DFT results

At the PET-OMAD-S (machine-learned potential) level, Al2CS [R3m] (-1% uniaxial strain along [11-20]) (remark: without LO-TO splitting) shows a highest zone-center phonon of 727 cm⁻¹.